HSE06 (partly with r2SCAN force constants) + T-matrix and Boltzmann transport predicts that a substitutional O impurity in diamond (carbon) (1 × 10²⁰ cm⁻³ defects in the +1 charge state, 1 unpaired electron each, excluding scattering by free carriers) (remark: the same calculation in r2SCAN missed its lab check on dopants that give free carriers; leaves out scattering by the defect's spin or reorientation; from a small supercell, whose images affect the defect strongly) has a mean phonon-defect scattering rate (4 THz) of 0.17 ns⁻¹, a mean phonon-defect scattering rate (6 THz) of 0.99 ns⁻¹, a mean phonon-defect scattering rate (8 THz) of 3.9 ns⁻¹, a mean phonon-defect scattering rate (12 THz) of 39 ns⁻¹, a mean phonon-defect scattering rate (16 THz) of 140 ns⁻¹ and a mean phonon-defect scattering rate (24 THz) of 120 ns⁻¹. HSE06 (partly with r2SCAN force constants) + T-matrix and Boltzmann transport predicts that B in an interstitial position in magnesium oxide ([defect] = 1×10²⁰ cm⁻³, q = +3, ignoring scattering from mobile carriers) (remark: the same calculation in r2SCAN missed its lab check on dopants that give free carriers; the defect's scattering is probably a little low) has a mean phonon-defect scattering rate (2 THz) of 7.9 ns⁻¹, a mean phonon-defect scattering rate (3 THz) of 41 ns⁻¹, a mean phonon-defect scattering rate (4 THz) of 130 ns⁻¹, a mean phonon-defect scattering rate (6 THz) of 240 ns⁻¹, a mean phonon-defect scattering rate (8 THz) of 230 ns⁻¹ and a mean phonon-defect scattering rate (12 THz) of 290 ns⁻¹. PBEsol (partly with r2SCAN force constants) + T-matrix and Boltzmann transport gives O-site N in monoclinic gallium(III) oxide (3-fold O site (bonded to 2 tetrahedral Ga), q = +1, off-site N, without phonon–carrier scattering, defect density 1e20 cm⁻³) (remark: the same calculation in r2SCAN missed its lab check on dopants that give free carriers; the defect's scattering is probably a little low; the longest shear waves are probably too slow) a mean phonon-defect scattering rate (1 THz) of 0.21 ns⁻¹. HSE06 (partly with r2SCAN force constants) + T-matrix and Boltzmann transport gives C-site Y in 4H-silicon carbide [P63mc, No. 186] (4H structure, yttrium shifted off the quasicubic carbon site to an interstitial-like position next to the vacancy, 1×10²⁰ defects per cm³ in the +3 charge state, ignoring scattering by free carriers) (remark: the same calculation in r2SCAN missed its lab check on dopants that give free carriers; the defect's scattering is probably a little low; from a small supercell, whose images affect the defect strongly) a mean phonon-defect scattering rate (2 THz) of 1.3 ns⁻¹, a mean phonon-defect scattering rate (3 THz) of 16 ns⁻¹, a mean phonon-defect scattering rate (4 THz) of 340 ns⁻¹, a mean phonon-defect scattering rate (6 THz) of 210 ns⁻¹, a mean phonon-defect scattering rate (8 THz) of 240 ns⁻¹ and a mean phonon-defect scattering rate (12 THz) of 250 ns⁻¹. r2SCAN + T-matrix and Boltzmann transport gives Al-site Mg in aluminum nitride ([defect] = 1×10²⁰ cm⁻³, q = -1, ignoring scattering from mobile carriers) (remark: this method missed its lab check on dopants that give free carriers; the defect's scattering is probably a little low) a mean phonon-defect scattering rate (2 THz) of 0.073 ns⁻¹, a mean phonon-defect scattering rate (3 THz) of 0.38 ns⁻¹, a mean phonon-defect scattering rate (4 THz) of 1.3 ns⁻¹, a mean phonon-defect scattering rate (6 THz) of 13 ns⁻¹, a mean phonon-defect scattering rate (8 THz) of 42 ns⁻¹ and a mean phonon-defect scattering rate (12 THz) of 24 ns⁻¹. PBEsol (partly with r2SCAN force constants) + T-matrix and Boltzmann transport gives a vacancy on O's site in wurtzite ZnO [P63mc] (charge +2, no free-carrier scattering, 1e20 defects/cm³) (remark: the same calculation in r2SCAN missed its lab check on dopants that give free carriers; the defect's scattering is probably a little low; the longest shear waves are probably too slow; a lower structure may have been missed; this charge state may not be the stable one) a mean phonon-defect scattering rate (0.5 THz) of 0.13 ns⁻¹ and a mean phonon-defect scattering rate (1 THz) of 1.8 ns⁻¹. PBEsol (partly with r2SCAN force constants) + T-matrix and Boltzmann transport predicts that Ni on Al's site in α-Al2O3 [R-3c] (charge -1, 2 unpaired electrons, no free-carrier scattering, 1e20 defects/cm³) (remark: the same calculation in r2SCAN missed its lab check on dopants that give free carriers; the defect's scattering is probably a little low; leaves out scattering by the defect's spin or reorientation) has a mean phonon-defect scattering rate (2 THz) of 0.23 ns⁻¹, a mean phonon-defect scattering rate (3 THz) of 1.5 ns⁻¹, a mean phonon-defect scattering rate (4 THz) of 7.6 ns⁻¹, a mean phonon-defect scattering rate (6 THz) of 110 ns⁻¹, a mean phonon-defect scattering rate (8 THz) of 97 ns⁻¹ and a mean phonon-defect scattering rate (12 THz) of 96 ns⁻¹. r2SCAN + T-matrix and Boltzmann transport gives Y on Ga's site in zinc-blende GaAs [F-43m] (neutral, 1e20 defects/cm³) (remark: this method missed its lab check) a mean phonon-defect scattering rate (0.5 THz) of 0.16 ns⁻¹, a mean phonon-defect scattering rate (1 THz) of 4.9 ns⁻¹, a mean phonon-defect scattering rate (1.5 THz) of 210 ns⁻¹, a mean phonon-defect scattering rate (2 THz) of 100 ns⁻¹, a mean phonon-defect scattering rate (3 THz) of 49 ns⁻¹ and a mean phonon-defect scattering rate (4 THz) of 4.3 ns⁻¹. PBEsol (partly with r2SCAN force constants) + T-matrix and Boltzmann transport gives B-site C in c-boron nitride ([defect] = 1×10²⁰ cm⁻³, q = +1, ignoring scattering from mobile carriers) (remark: the same calculation in r2SCAN missed its lab check on dopants that give free carriers; the defect's scattering is probably a little low) a mean phonon-defect scattering rate (3 THz) of 0.0033 ns⁻¹, a mean phonon-defect scattering rate (4 THz) of 0.012 ns⁻¹, a mean phonon-defect scattering rate (6 THz) of 0.074 ns⁻¹, a mean phonon-defect scattering rate (8 THz) of 0.26 ns⁻¹, a mean phonon-defect scattering rate (12 THz) of 1.7 ns⁻¹ and a mean phonon-defect scattering rate (16 THz) of 7.0 ns⁻¹. HSE06 (partly with r2SCAN force constants) + T-matrix and Boltzmann transport predicts that interstitial Cu in cubic BAs [F-43m] (charge +1, no free-carrier scattering, 1e20 defects/cm³) (remark: the same calculation in r2SCAN missed its lab check on dopants that give free carriers) has a mean phonon-defect scattering rate (1.5 THz) of 0.35 ns⁻¹, a mean phonon-defect scattering rate (2 THz) of 1.7 ns⁻¹, a mean phonon-defect scattering rate (3 THz) of 67 ns⁻¹, a mean phonon-defect scattering rate (4 THz) of 87 ns⁻¹, a mean phonon-defect scattering rate (6 THz) of 56 ns⁻¹ and a mean phonon-defect scattering rate (8 THz) of 38 ns⁻¹.